With HSE06, we obtain for Al3RuNb2 in P63/mmc a shear modulus (VRH average) of 98.31 GPa, an E_VRH of 250.0 GPa, a stiffness matrix element C11 of 295.2 GPa, a stiffness matrix element C12 of 108.9 GPa, a stiffness matrix element C13 of 135.0 GPa and a stiffness matrix element C33 of 295.1 GPa.
With LDA, we obtain for an AlPtCoMn(110) slab in F-43m (8.4 Å slab) (remark: doubtful: it includes the strain energy of another functional's geometry) an E_surf of 2.5 J/m2.